DFT results

Within GGA-PBEsol, the band of the antisymmetric Si-C stretch of CH3 bonded to Si (mixed with the rock of CH3 bonded to Si; skeletal bend at Si bonded to two C and two O; one mode per cell) at the reacting site after the step O-H* + SiMe3(OMe) → O-SiMe2(OMe)* + CH4 on (101) surface of α-cristobalite SiO$_2$ with 4.9 Q³ silanols/nm² (1.6 nm² surface cell) (remark: not checked against measurements; the product may have lower forms; rough, from few k-points) is found to have an infrared intensity per cell, sum of the two in-plane polarizations of 110 km/mol.